Computed values

MACE-MPA-0 (machine-learned potential) run on La5SnTe4 (space group I4/m) finished: bulk modulus B = 51 GPa
HSE06 run on orthorhombic In3CuAu2Y2Ca(110) slab (space group Amm2, No. 38), 5.4 Å film finished: calculated bandgap = 0.00 eV
WC run on tetragonal AlZnCa4(110) slab (space group P4/mmm, No. 123), 10.4 Å film (remark: doubtful) finished: electronic density of states near the Fermi level (within about 0.2 eV) = 0.849 states/eV per atom
PBEsol run on rhombohedral calcium iodide (CaI2) (space group R-3m, No. 166), atomically thin sheet, 4 layers finished: calculated bandgap = 3.62 eV; vs experiment: bulk CaI2 (P-3m1): band gap = 6.0 eV